According to MACE-MPA-0 (machine-learned potential), the Ag_Sc^0 defect in ScHfAg4 intermetallic in P4/mmm, No. 123 (24-atom cell, from the pure elements) has a formation energy of 1.38 eV.

According to rev-vdW-DF2, the hafnium molybdenum nitride Hf5MoN6 in P-62m, No. 189 (remark: doubtful: it includes the strain energy of another functional's geometry) has a formation energy of -1.78 eV per atom.

According to DFT-PBEsol, a (10-10) film of Ti6Bi2P (about 12 Å thick (on the ordered crystal's own axes), with Ta for the outermost Ti) has a density of states within about 0.2 eV of the Fermi level of 0.819 states/eV per atom.

According to PET-OMat-S (machine-learned potential), Y2SSe2 in Immm, No. 71 has a bulk modulus of 44 GPa.

According to MACE-MPA-0 (machine-learned potential), the Ga_Zr defect in monoclinic zirconia (1 in 8) has a substitution energy of 6.65 eV.

According to DFT (LDA), a free-standing 2D crystal of CaPS3 in R-3, No. 148 (3 layers) has an electron affinity of 4.34 eV.

According to DFT-PBEsol, the W_Nb defect in hafnium niobium molybdenum nitride Hf3NbMo2N6 in R3, No. 146 (1 in 4) has a density of states within about 0.4 eV of the Fermi level of 0.256 states/eV per atom.

According to DFT (LDA), a (110) slab of MgY2Sc intermetallic in P4/mmm, No. 123 (9.9 Å film) (remark: doubtful: it includes the strain energy of another functional's geometry) has a surface energy of 1.04 J/m².